1. the reaction COOH* → CO* + OH* on Ru(10-15): rev-vdW-DF2 (remark: this method missed its lab check) E_TS − E_IS, with the adsorbed reactant as initial state 0.39 eV
2. loss of one H atom from adsorbed CH₃CCHC(CH₃)O to the Mo(110) surface, leaving CH₃CCHC(CH₂)O* and H*: optB88-vdW//rev-vdW-DF2 (remark: the same calculation in rev-vdW-DF2 missed its lab check) E_TS − E_IS, with the adsorbed reactant as initial state 0.59 eV